DFT results

r2SCAN+U+rVV10 gives MnFe₂Cl₈ in C2/m, monoclinic a largest spin magnetic moment in an atom-centered sphere of 4.45 μB.
r²SCAN gives Hf3V2Ga6 in Pmmn a largest spin magnetic moment in an atom-centered sphere of 1.54 μB, an average spin splitting in the highest 1 eV of occupied states of 0.041 eV, a mean spin-splitting energy over the first 1 eV of the unoccupied bands of 0.072 eV, a maximum current spin polarization of 10 % and a stabilization energy of the best altermagnetic state over the best competing magnetic state of 18 meV per magnetic atom.
r2SCAN+U gives Ba₂LuNpO₆ in Fm3̄m, cubic a largest spin magnetic moment in an atom-centered sphere of 1.83 μB.
r2SCAN+rVV10 gives MnTiS₄ in P2/m, monoclinic a largest spin magnetic moment in an atom-centered sphere of 2.92 μB.
r2SCAN+rVV10 gives K₂VTe₃ in P1̄, triclinic a largest spin magnetic moment in an atom-centered sphere of 0.87 μB.
r2SCAN+U gives Ba₂Cu₂PtO₆ in Cm, monoclinic a largest spin magnetic moment in an atom-centered sphere of 0.49 μB.
r²SCAN predicts that Ti₃Sn in Pmmn, orthorhombic has a largest spin magnetic moment in an atom-centered sphere of 0.90 μB and a stabilization energy of the best altermagnetic state over the best competing magnetic state of -14 meV per magnetic atom.
r²SCAN predicts that VPd₅Au₆ in Cmmm, orthorhombic has a largest spin magnetic moment in an atom-centered sphere of 2.19 μB.
r2SCAN+U predicts that LiMnO(AsO₄) in P1̄, triclinic has a largest spin magnetic moment in an atom-centered sphere of 2.47 μB.
r2SCAN+U gives MnCl₂F in C2/m, monoclinic a largest spin magnetic moment in an atom-centered sphere of 3.47 μB.
r²SCAN gives Ti₂Si in Pnma, orthorhombic a largest spin magnetic moment in an atom-centered sphere of 0.39 μB, an average spin splitting in the highest 1 eV of occupied states of 0.036 eV, a mean spin-splitting energy over the first 1 eV of the unoccupied bands of 0.045 eV and a stabilization energy of the best altermagnetic state over the best competing magnetic state of -0.4 meV per magnetic atom.
r2SCAN+rVV10 predicts that CsCoNpSe₃ in Cmcm, orthorhombic has a largest spin magnetic moment in an atom-centered sphere of 3.26 μB and a stabilization energy of the best altermagnetic state over the best competing magnetic state of -26 meV per magnetic atom.
r²SCAN predicts that MnFe₅Al₄ in Pmm2, orthorhombic has a largest spin magnetic moment in an atom-centered sphere of 3.49 μB.
r²SCAN gives Ti₁₃Sn₃ in Amm2, orthorhombic a largest spin magnetic moment in an atom-centered sphere of 0.76 μB.
r²SCAN gives CmHSe in P6̄m2, hexagonal a largest spin magnetic moment in an atom-centered sphere of 6.30 μB.
r2SCAN+rVV10 gives KNaOsCl₆ in P312, trigonal a largest spin magnetic moment in an atom-centered sphere of 1.19 μB.
r²SCAN gives V₆FeCo in Pm3̄, cubic a largest spin magnetic moment in an atom-centered sphere of 1.53 μB.
r2SCAN+U gives BaCuFeF₇ in C2, monoclinic a largest spin magnetic moment in an atom-centered sphere of 4.03 μB and a stabilization energy of the best altermagnetic state over the best competing magnetic state of -1.4 meV per magnetic atom.
r²SCAN predicts that AlIr₂O₆ in P321, trigonal has a largest spin magnetic moment in an atom-centered sphere of 0.46 μB.
r2SCAN+U predicts that Ca2FePtO6 in P21/c has a largest spin magnetic moment in an atom-centered sphere of 3.89 μB and a stabilization energy of the best altermagnetic state over the best competing magnetic state of -18 meV per magnetic atom.
r2SCAN+rVV10 gives MnInGaS4 in R3m a largest spin magnetic moment in an atom-centered sphere of 3.94 μB.
r²SCAN predicts that MnCoRh6 in P4/mmm has a largest spin magnetic moment in an atom-centered sphere of 3.70 μB.
r2SCAN+U gives Sr2FeVO6 in P4/mmm a largest spin magnetic moment in an atom-centered sphere of 3.80 μB.
r2SCAN+U predicts that Na₂CuScF₇ in Pnma, orthorhombic has a largest spin magnetic moment in an atom-centered sphere of 0.81 μB, an average spin splitting in the highest 1 eV of occupied states of 0.004 eV, a mean spin-splitting energy over the first 1 eV of the unoccupied bands of 0.001 eV and a stabilization energy of the best altermagnetic state over the best competing magnetic state of 0.0 meV per magnetic atom.